Calculated properties

compound & space group & case & functional & remark & result \\
\hline
5-atom Fe cluster supported on α-cristobalite SiO$_2$(101) with a single-silanol density of 4.9 nm⁻² & - & lowest flat-lying form & r2SCAN+rVV10 & may include a change of the surface itself; the flat form may be barely stable, or a saddle; the flat form isn't level & d$_{min}$(Fe-Fe) in the cluster 2.20 Å; distance to the nearest surface O atom 2.06 Å; Q$_{Bader}$ of the cluster 0.59 e; Σm_Hirshfeld over the cluster atoms (spin only) 14.0 Bohr magnetons; adhesion energy from a single-point free-cluster reference at the supported geometry (positive if bound) 0.79 eV \\
2H-MoSe$_2$ & P6$_3$/mmc & Ba on the Mo site, in the growth that favours it most, with chemical potentials relative to the elements of -4.64 eV for Ba and -1.99 eV for Mo & r2SCAN+rVV10 with HSE06 band edges & the defect may not keep this charge in a larger cell; not checked against measurements & formation energy E$_f$ of the defect with charge +2 for a Fermi level at the top of the valence band 7.53 eV \\
the reaction SiH3Cl* → SiH2Cl* + H* on Sc/Si-terminated ScSi(010) (axes c < a < b) & - & - & optB88-vdW//rev-vdW-DF2 & not checked against measurements & reaction energy E$_{rxn}$, non-interacting separate adsorbates -0.71 eV \\
aqueous conversion of [As(C2H4NO2)(OH)3]⁻ (seesaw, singlet, ligand bound by 1 amine N) to [AsO(C2H4NO2)(OH)]⁻ (trigonal pyramidal, singlet, ligand bound by 1 amine N) & - & balanced by liquid water; ligand, in any protonation state: glycinate & LC-ωPBE-D3(BJ)/SMD//B3LYP-D4 with no outer waters & not checked against measurements & ΔG° at 25 °C 7.3 kJ/mol \\